| compound | symmetry | case | method | remark | formation energy from the elements [eV per atom] |
|---|---|---|---|---|---|
| Ba₂BiHf₂O₉Sc | Cmmm, no. 65 | - | r2SCAN | - | -3.25 |
| C₂CuF₆O₆S₂ | P1̄, no. 2 | - | r2SCAN | doubtful: it includes the strain energy of another functional's geometry | -1.44 |
| GaS₂SbSe | Cmc2₁, no. 36 | - | PBEsol+D3(BJ) | - | -0.49 |
| AlFe₂Mn | P4/mmm, no. 123 | - | r2SCAN | doubtful | -0.16 |
| CP₂Ru₂Sr₂ | C2/m, no. 12 | - | r2SCAN | - | -0.82 |
| Ca₂Co₂O₅ | P4/mmm, no. 123 | - | PBEsol | not the ground state; doubtful | -1.86 |
| Ca4AgGeN2 | Amm2 | - | rSCAN | doubtful: it includes the strain energy of another functional's geometry | -0.76 |
| As₃Ga₄InP₂ | Imm2, no. 44 | - | SCAN | - | -0.37 |
| BiGeRb | P6₃mc, no. 186 | - | LDA | doubtful: it includes the strain energy of another functional's geometry | -0.18 |
| Cd5ZnSe3Te3 | P3m1 | - | r2SCAN | - | -0.64 |
| MnNb₅Rh₄ | P4/mmm, no. 123 | - | PET-OMat-S (machine-learned potential) | - | -0.31 |
| BeCu₂S₄Sn | I4̄2m, no. 121 | - | SevenNet-0 (machine-learned potential) | - | -0.53 |
| Ti5C4O | R-3m | - | SOGGA | - | -1.28 |
| Na2ZnSnSe4 | Fmm2 | - | PBEsol | - | -0.70 |
| Fe3Pt5CoNi | Pm | - | PET-OMat-S (machine-learned potential) | - | -0.20 |
| Sc2InGaO6 | R3 | R3 order with 67% unlike pairs | TPSS | doubtful: it includes the strain energy of another functional's geometry | -2.60 |
| F₂H₁₈N₂Pb₆Pd | C2/m, no. 12 | - | mBEEF | doubtful: it includes the strain energy of another functional's geometry | 0.12 |
| Li₂MgSiTe₄ | I4̄2m, no. 121 | - | PBEsol | - | -0.58 |
| Na₃PSe₄ | Pmn2₁, no. 31 | - | r2SCAN+D3(BJ) | doubtful: it includes the strain energy of another functional's geometry | -0.82 |
| AgAl₂Cu₂Ir | Fmm2, no. 42 | - | PET-OMat-S (machine-learned potential) | - | -0.03 |
| CuFePdPt | I4̄m2, no. 119 | - | LDA | - | -0.12 |
| Hg₂LiMg₃ | P4/mmm, no. 123 | - | WC | - | -0.31 |
| Ba3YZn4 | P4/mmm | - | AM05 | doubtful: it includes the strain energy of another functional's geometry | -0.13 |
| CuPt₆Zr | P4/mmm, no. 123 | - | vdW-DF-C09 | doubtful: it includes the strain energy of another functional's geometry | -0.59 |